OFR2 gives a Se atom occupying a S lattice site in 1T-NbS₂ (1 in 18) a density of states within about 0.4 eV of the Fermi level of 0.535 states/eV per atom. r2SCAN+SOC predicts that Te substituting for Cu in CuO (space group P42/mmc) (1 in 16) has a density of states within about 0.4 eV of the Fermi level of 0.587 states/eV per atom. DFT (PBEsol) gives a neutral Ge vacancy (next to 1 C) in CGe₃Sn₂ (space group Cm) (30-atom cell) (remark: doubtful: the average over energy may be far from the value at the Fermi level itself, and can even change the other way) a density of states within about 0.4 eV of the Fermi level of 0.225 states/eV per atom. hybrid DFT (HSE06) gives neutral Mg on the Ga site (6-fold site) in MgNi₆Ga₈ intermetallic (space group R-3) (30-atom cell) a density of states within about 0.4 eV of the Fermi level of 0.257 states/eV per atom.